Calculated properties

When the complex formed by a La-on-Zr substitution and a N-on-O substitution (LaZr–NO) in ordered Hf₀.₅Zr₀.₅O₂ [Pc] (polar orthorhombic phase, Hf and Zr in alternate (001) planes, charge +1, spin 1/2, on the O site with 2 Hf and 2 Zr at a mean 2.19 Å, about C1 symmetry, nucleus: Zr with 6 O at 1.97 to 2.25 Å and 1 N at 2.17 Å, 2.17 Å from the atom with the most spin) is calculated with r2SCAN on HSE06 geometries, the net spin within the atom's Voronoi cell is -0.008 electrons.
We ran PBEsol on rescaled r2SCAN geometries on an isolated [2-1-10] wire in vacuum, 1.18 nm in diameter, of NbSi₂ [P6₂22] (36 atoms/cell, cell formula Nb₁₂Si₂₄, 300 K, I ∥ wire axis) (remark: not checked against measurements; partly reconstructed from the ideal cut; functionals differ widely on its moments; its moments gain little, and may vanish with more k-points) and found that its ballistic conductance is 2.07 G₀, its conductance per unit cross-section in the ballistic limit is 0.147 ×10¹⁵ S/m², its ballistic conductance per unit area normalised by its bulk value is 0.409, its σ/σ_bulk in the constant relaxation time approximation with τ = τ_bulk is 0.166 and its percentage of ballistic conductance carried by majority-spin electrons is 55 %.
When B on Ga's site in alpha-Ga2O3 [R-3c] (charge +4, B relaxed off the site) is calculated with HSE06, the d(B–O) for the nearest O atom among the neighbours of B and of its original site is 1.40 Å, the interatomic distance from B to its 2nd nearest O among the neighbours of B and of its original site is 1.45 Å, the interatomic distance from B to its 3rd nearest O among the neighbours of B and of its original site is 1.46 Å, the B–O distance (4th nearest O among the neighbors of B and of its original site) is 1.65 Å, the d(B–Ga) for the nearest Ga atom among the neighbours of B and of its original site is 2.43 Å and the B–O distance (5th to 6th nearest O among the neighbors of B and of its initial site) is 2.45 Å.
We ran r2SCAN on Ag(S) Σ11 (113)/[1-10] symmetric tilt grain boundary, fcc Ag host with S at the boundary (one solute per 0.70 nm² of GB, occupying the Ag site that is most compressed) (remark: this method missed its lab check) and found that its E_seg vs. substitutional solute in bulk Ag (E_seg < 0: segregation favored) is 0.10 eV.
We ran r2SCAN on H at a vacancy trap on the Si sublattice of WSi₂ [I4/mmm] (H adjacent to 1 W and 4 Si) (remark: rough, from a coarse k-mesh) and found that its relaxation volume is -1.5 Å3.
We ran r2SCAN+rVV10//rev-vdW-DF2 on cyclo[CCH₂CHCHCCH₂CHCH]* → cyclo[CCH₂CHCHCCHCHCH]* + H* on Rh(100) (remark: the same calculation in rev-vdW-DF2 missed its lab check) and found that its energy barrier for the surface reaction from the adsorbed initial state is 0.53 eV.
We ran r2SCAN+rVV10 on CH₄ on hydroxylated α-Al₂O₃(0001) (5.1 terminal OH, 5.1 bridging OH per nm²) (intact molecule, surface coverage 0.73 nm^-2) and found that its deformation energy of the surface is 0.00 eV, its adsorbate preparation energy is 0.00 eV, its adsorbate-surface interaction energy E_int at the adsorbed geometry is -0.16 eV, its nonlocal dispersion contribution to the adsorption energy is -0.08 eV, its ZPE change on adsorption is 0.03 eV and its maximum adsorbate vibrational wavenumber (harmonic approximation) is 3131 cm^-1.
When the band of the rock of CH3 bonded to Si (mixed with the rock of CH3 bonded to Mo and Si; the higher in wavenumber of 2 such; one mode per cell) at the reacting site before the step F* + SiMe3* → SiMe3F (earlier: SiMe3F dissociates at its bond to F) on bare Mo(110) (1.1 nm² cell) is calculated with r2SCAN+rVV10 (remark: such values missed their lab check in r2SCAN+rVV10), the harmonic vibrational frequency is 820 cm^-1 and the harmonic frequency with H replaced by D is 658 cm^-1.
When layered hexagonal GaN co-doped with 25 cat% Be and 25 cat% Hf, held flat (fully relaxed Ga₂₄Be₁₂Hf₁₂N₄₈ supercell, one special quasi-random structure) is calculated with LDA (remark: not checked against measurements), the energy relative to the wurtzite-type (B4) structure is 213.4 meV per formula unit.
When an isolated F adatom on the bare InAs(110) surface is calculated with transition-state theory on HSE06//r2SCAN+rVV10 (remark: the same calculation in r2SCAN+rVV10 missed its lab check on barriers; the program warned about an electronic state; the prefactor is assumed, and may be tenfold off), the hop frequency per pathway in the easiest direction at 25 °C is 3700 s⁻¹, the hop frequency per pathway in the easiest direction at 100 °C is 330000 s⁻¹, the hop frequency per pathway in the easiest direction at 250 °C is 6e+07 s⁻¹ and the hop frequency per pathway in the easiest direction at 400 °C is 1.1e+09 s⁻¹.
We ran PBEsol on the band of the rock of CH3 bonded to Si (2 modes per cell) at the reacting site after the step SiH3CH3(g) → SiH3* + CH3* (at two bonded surface atoms (bare Si and bare Si)) on otherwise H-terminated Si(110) (lateral cell size 1.3 nm²) (remark: not checked against measurements; the product may have lower forms; rough, from few k-points) and found that its IIR per cell (in-plane, x + y) is 390 km/mol.
We ran PBEsol on the band of the O-H stretch of weakly hydrogen-bonded OH bonded to Si (the higher in wavenumber of 2 such; 3 modes per cell) at the reacting site before the step O-H* + RuCpEt(CO)2 → O-Ru(C5H5)(CO)2* + C2H6 on low-cristobalite SiO₂(101) (single-silanol coverage: 4.9 nm⁻²) (lateral cell size 1.6 nm²) (remark: not checked against measurements) and found that its IR intensity per cell from the dynamic dipole normal to the surface is 3.2 km/mol.
When an O atom (bonded to 2 In and 1 Ga; 2.83 Å from the defect) at an O vacancy holding two H (charge 0; as two H on metals; the missing O was bonded to 2 In and 2 Ga; nearest metals Ga at 2.2 Å, Ga at 2.2 Å, In at 2.3 Å, In at 2.8 Å and In at 3.4 Å) in indium gallium oxide (amorphous, 1 In per 1 Ga) is calculated with LAK on r2SCAN geometries (remark: such values missed their lab check; a learned potential made the glass), the nuclear quadrupole coupling constant C_Q of ¹⁷O is 5.16 MHz.
We ran rev-vdW-DF2 on an ordered monolayer of the amine C18H39N (R-NH2 → RNH2*, R = octadecyl) on bare MgO(100) surface (4.55 molecules/nm², 2 per cell) (remark: not checked against measurements) and found that its average reaction energy per adsorbate (uncoated surface and gas as reference, negative = favourable) is -2.11 eV and its grafting energy per unit area from the vapour onto the ungrafted surface (negative = favourable) is -9.6 eV/nm².
We ran r2SCAN on C substituting for O, with H added, near the a-Al₂O₃/a-InGaZnO₄ interface (6.9 angstroms inside the InGaZnO₄ (amorphous) from interface 1) (remark: one site in one model; the passivant doesn't stay bonded at the defect; its depth differs with its charge; this method missed its lab check) and found that its relaxed O-H bond length, charge +7 is 0.989 Å, its harmonic ν(O-H) at charge state +7 is 3215 cm^-1, its anharmonic ν(O-H), q = +7 is 2854 cm^-1, its harmonic O-D bond-stretching wavenumber, charge state q = +7 is 2340 cm^-1 and its anharmonic ν(O-D), q = +7 is 2153 cm^-1.
When the complex formed by an Al-on-Si substitution and a vacancy on the C sublattice (AlSi–VC) in 4H-SiC (at the hexagonal Si site and the quasi-cubic C site, total magnetic moment 0 μB (charge -1) and 1 μB (charge -2), metastable state of charge -1) is calculated with HISS (remark: the spin is unsure; a lower electronic state was found; such values missed their lab check), the E_abs for electron photoemission to the conduction band from q = -2 (vertical) is 0.91 eV and the Eem^vert (h⁺ capture, initial q = -2) is 2.77 eV.
We ran RPBE ΔSCF on r2SCAN+rVV10 geometries on an F atom (bonded to Ta; F-Ta 1.84 Å) of intact adsorbed TaF5 on clean Cu(111) surface (surface concentration Γ = 1.14 nm⁻²) (remark: not checked against measurements; a charge-transfer final state, so the main line may lie higher) and found that its ΔEB(F 1s) + Φ(adsorbate-free surface), relative to the average over 5 F bonded to Ta in gaseous TaF₅ is -2.66 eV.
When an In atom (bonded to 5 O; 2.93 Å from the defect) at an O vacancy (charge +2; the missing O was bonded to 2 In and 1 Zn; nearest metals Zn at 1.5 Å, In at 2.1 Å, Zn at 2.7 Å, In at 2.9 Å and Zn at 3.1 Å) in amorphous In-Zn oxide (In:Zn = 2:1) is calculated with LAK on r2SCAN geometries (remark: such values missed their lab check, which had only other elements; a learned potential made the glass; the sign means little, as η is near 1), the nuclear quadrupole interaction constant C_Q(¹¹⁵In) is -237 MHz.
When Ti on Mo's site next to a vacancy of S in 2H-MoS2 [P63/mmc] (2H polytype, at the measured lattice, charge 0, atom: Mo with 5 S at 2.32 to 2.39 Å, 2.5 Å from the defect) is calculated with PBEsol ΔSCF on r2SCAN geometries (remark: such values missed their lab check, which had only other elements; the ground state's spin is unsure), the Mo 3d core-level shift relative to the perfect crystal is -0.46 eV.
We ran rev-vdW-DF2 on B out-diffusion at the Al-terminated θ-CuAl₂(001) surface (areal density 1.4 B atoms/nm², from the strongest binding site no more than 2.15 Å below the surface to the strongest one on it) (remark: not checked against measurements; the highest saddle may be that of a move along the surface; not the effective barrier, as the route passes a lower minimum that would trap the atom) and found that its energy of the saddle point relative to the starting site, without zero-point energy is 0.57 eV.
We ran HSE06 on an Au interstitial defect (Auᵢ) in alpha-Bi₂Se₃ (Δμi = 0 for all elements, relative to the elemental phases) (remark: a lower state may be missing; not checked against measurements) and found that its defect formation energy E^f for a mid-gap Fermi level is 0.74 eV, its energetically most favorable charge state, Fermi level halfway between VBM and CBM is 1 e, its formation energy in the +3 charge state with the Fermi level at the valence band maximum is 0.15 eV and its formation energy in the +1 charge state with the Fermi level at the valence band maximum is 0.32 eV.
When a Te-on-O substitution (TeO) in m-HfO₂ (q = +1, S = 1/2, 3-fold coordinated O site with a mean Hf–O distance of 2.08 Å, approximate C1 symmetry) is calculated with PBEsol on HSE06 geometries (remark: this charge is never the stable one), the summed spin population Σρ(Hf) is 0.14 electrons, the summed spin population Σρ(O) is 0.45 electrons and the summed spin population Σρ(Te) is 0.42 electrons.
When the second activated complex formed as H₃PO₄ breaks the Si–N bond of Si(NHSiH₃)₂(NH₂)–NH₂ (a cluster mimicking silicon nitride) in aqueous medium (3 further explicit waters, etchant at 1 mol/L, associative path; at this point: 2 H transfers) is calculated with ωB97M-V/SMD//B3LYP-D4, the Wiberg bond order between the central Si and the leaving N is 0.67, the net atomic charge of the silicon centre from intrinsic atomic orbitals is 1.72 e and the leaving N atom charge (IAO) is -0.94 e.
When the complex formed by a Ge-on-Y substitution and a H interstitial defect (Ge_Y–Hᵢ) in bixbyite Y₂O₃ (charge +1, spin 1/2, on the Y site with 6 O at a mean 2.28 Å, about C1 symmetry, nucleus: O with 1 H at 0.98 Å and 3 Y at 2.25 to 2.38 Å, 3.07 Å from the atom with the most spin) is calculated with HSE06 (remark: this charge is never the stable one), the smallest-magnitude principal value of the ¹⁷O hyperfine tensor is -23.7 MHz, the principal component of A(¹⁷O) with the second-largest magnitude is -23.9 MHz, the largest-magnitude principal value of the ¹⁷O hyperfine tensor is -56.4 MHz and the A_iso^core(¹⁷O) is 8.40 MHz.
We ran ωB97X-D3(BJ) on the transition state of the gas-phase ligand exchange IrCl3 + SiH3N(CH3)2 → Ir(N(CH3)2)Cl2 + SiH3Cl (singlet path) and found that its incipient Si–Cl bond distance is 2.13 Å and its Mayer bond order of the incipient Si···Cl bond is 0.92.
When the etch step CF3I(g) → CF3 (on 1 O and 1 Zr) + I (on 2 Zr), with the surface's O-Zr formed (CF3I breaking its C-I bond) on clean monoclinic ZrO₂(001) surface (lateral cell area of 1.07 nm²) is calculated with ωB97M-V//r2SCAN+rVV10 (remark: not checked against measurements; the surface is metastable, as it has a lower form), the E(TS) − E(adsorbed state) is 2.03 eV, the TS energy relative to separated reactants is 1.31 eV, the transition-state energy relative to the final state, ETS − EFS is 4.24 eV and the overall activation barrier (maximum energy increase from any state to a subsequent one) is 2.03 eV.
When an O atom (bonded to 3 Ga; 2.52 Å from the defect) at an O vacancy with one H 3.0 Å away (charge -1; as H on metal; the missing O was bonded to 3 Ga; the metals nearest to the vacant site are Ga at 1.4 Å, Ga at 1.7 Å, Ga at 2.2 Å, Ga at 3.5 Å and Ga at 3.5 Å) in amorphous In-Ga oxide (In:Ga = 1:5) is calculated with r2SCAN (remark: such values missed their lab check; a learned potential made the glass; metals trap two of the electrons, and in HSE06 such forms are almost never as stable as charge +1; includes a lasting rearrangement of the glass), the nuclear quadrupole coupling constant C_Q of ¹⁷O is 4.34 MHz and the electric field gradient asymmetry parameter is 0.21.
We ran binary-encounter-Bethe (BEB) theory on G0W0 levels//ωB97X-D3(BJ) on gaseous MgCl(NHMe) (name: chloro(methylamido)magnesium) (remark: not checked against measurements) and found that its total ionization cross section at an incident electron energy of 10 eV is 0.244 Å², its total ionization cross section at an incident electron energy of 12 eV is 0.736 Å², its total ionization cross section at an incident electron energy of 15 eV is 2.42 Å², its total ionization cross section at an incident electron energy of 20 eV is 5.35 Å², its total ionization cross section at an incident electron energy of 30 eV is 9.10 Å² and its total ionization cross section at an incident electron energy of 50 eV is 11.8 Å².
When monolayer α-In₂Se₃-type Ga₂SeTe₂ whose planes run Se, Ga, Te, Ga, Te from the bottom (vs. polar structure (tetrahedral metal below), AbCaB phase with octahedral metals and centred middle anion, lattice relaxed separately) is calculated with PBEsol (remark: not checked against measurements; rough, as the gap is nearly or fully closed; the gap closes away from the polar form, so it's sensitive to the k-mesh), the total energy minus that of the polar structure is 68.69 meV per 5-atom cell.
We ran r2SCAN on IrO₂ [P4₂/mnm] (rutile-type structure, uniaxial tension along [001], other stresses relaxed) (remark: run without spin, though a magnetic state lies lower at the highest stress) and found that its tensile Cauchy stress σ at a strain of 1% is 5.29 GPa, its tensile Cauchy stress σ at a strain of 2.5% is 13.4 GPa, its tensile Cauchy stress σ at a strain of 5% is 26.7 GPa, its tensile Cauchy stress σ at a strain of 7.5% is 39.2 GPa, its tensile Cauchy stress σ at a strain of 10% is 50.1 GPa and its tensile Cauchy stress σ at a strain of 12.5% is 59.2 GPa.
We ran RPBE on r2SCAN geometries on an In-on-Ru substitution (InRu) in Ru₂Al₃ [I4/mmm] (remark: not checked against measurements) and found that its defect formation energy of dissolved In, chemical potentials fixed by bulk In and bulk Ru is 2.58 eV.
When Y diffusion via vacancies in RhAl [Pm-3m] (on the Rh sublattice, in a pair with one Rh vacancy) is calculated with r2SCAN, the Bader charge of Y in the lowest-energy configuration is 1.33 e, the μ(Y) in the lowest-energy state is 0 Bohr magnetons, the ΔV_rel (ground state) is 11.7 Å3, the minimum Y-Al distance in the ground state is 2.75 Å and the minimum Y-Rh distance in the ground state is 2.87 Å.